1. NiAu2GeO4 [P2/m]: r2SCAN+U shear elastic modulus 60 GPa, Young's modulus 162 GPa
2. NaCaWReO8 [I-4]: r²SCAN ρ_calc 5.88 g cm⁻³, ΔE vs. competing phases 27 meV per atom, cohesion energy 5.85 eV atom⁻¹